DFT (r2SCAN) gives the (100) surface of RbMoPO5Cl in P4/nmm (6.5 Å film) a net spin moment of 0.11 μ_B/atom.
DFT-PBEsol gives the (0 1 0) face of Ti₂VO₆ in Pnnm, no. 58 (thickness t = 9.9 Å) a net spin moment of 0.11 μ_B/atom.
r2SCAN0 predicts that Mg₂CuF₈ in C2/m, no. 12 has a net spin moment of 0.09 μ_B/atom.
HLE16 predicts that Mg₂CuAs₂O₈ in P-1, no. 2 has a net spin moment of 0.08 μ_B/atom.
PBEsol+SOC predicts that the (0001) face of MgCoO₃ in R-3, no. 148 (thickness t = 9.0 Å) has a net spin moment of 0.20 μ_B/atom.
DFT (r2SCAN) predicts that the (1 1 0) face of PdCrO₄ in I4₁md, no. 109 (thickness t = 8.9 Å) has a net spin moment of 0.17 μ_B/atom.
OFR2 gives Co₃Al in P-6m2, no. 187 a net spin moment of 1.06 μ_B/atom.
DFT-PBEsol gives Li₂ReI₆ in P-31m, no. 162 (remark: not the ground state) a net spin moment of 0.33 μ_B/atom.